compound & theory & depth of the first electron [eV] & relaxation energy of the first electron [eV] & binding energy [eV] \\
\hline
complex of 3-fold coordinated F with an adjacent Ti atom in the polar HfO$_{2}$ polymorph at a chemical potential offset Δμ(O) = −4.5 eV & r2SCAN (Freysoldt) & 2.10 & 0.876 & 0.0635 \\